Within RPBE, a (0001)-oriented Ni₂AuSn₄ surface [R-3m] (slab: large) is found to have a RPBE adsorption energy of H of 0.15 eV, a ΔE_CO* (RPBE) of -0.53 eV and a relative adsorption energy E_ad(H) − E_ad(CO) at the RPBE level of 0.68 eV.
Within RPBE, a (1 1 2)-oriented ZrTiAl₆ surface [P4/mmm] (slab: large) is found to have a RPBE adsorption energy of H of -0.47 eV.
Within RPBE, a (1 0 0)-oriented Na₂MgGeO₄ surface [I-4] is found to have a RPBE adsorption energy of H of 0.25 eV.
a (1 3 0)-oriented CaSc₄O₆ surface [Cmcm] was studied in RPBE, where its RPBE adsorption energy of H equals -0.71 eV, its ΔE_NH₂* (RPBE) equals -1.38 eV and its relative adsorption energy E_ad(H) − E_ad(NH₂) at the RPBE level equals 0.68 eV.
Within RPBE, a (0 1 0)-oriented CoCuIn₂Sn₄ surface [C2/m] (slab: large) is found to have a RPBE adsorption energy of H of 0.35 eV.
Within RPBE, the (001) surface of MnPt4 [P2/m] is found to have a RPBE adsorption energy of H of -0.22 eV.
a (0 0 1)-oriented Mn₃N surface [P4/nmm] was studied in RPBE, where its RPBE adsorption energy of H equals 0.59 eV, its ΔE_OH* (RPBE) equals 0.39 eV and its relative adsorption energy E_ad(H) − E_ad(OH) at the RPBE level equals 0.20 eV.
Within RPBE, a (0 1 0)-oriented MnTaN₂ surface [Cmcm] (slab: large) is found to have a RPBE adsorption energy of H of -0.82 eV.
a (1 0 3)-oriented LaNi₂Si₂ surface [I4/mmm] was studied in RPBE, where its RPBE adsorption energy of H equals -0.35 eV, its RPBE adsorption energy of N equals -0.86 eV and its difference in energy of adsorption (H minus N) at the GGA-RPBE level equals 0.50 eV.
Within RPBE, ScHfAsP [P6₃/mmc] is found to have a RPBE adsorption energy of H of -1.00 eV and a ΔE_CO* (RPBE) of -2.44 eV.
Within RPBE, Re₂C [P6₃/mmc] (slab: large) (remark: −0.76 eV on another face) is found to have a RPBE adsorption energy of H of -0.96 eV.
a (0 0 1)-oriented Ca₂ZrO₄ surface [Pbca] was studied in RPBE, where its RPBE adsorption energy of H equals 0.99 eV.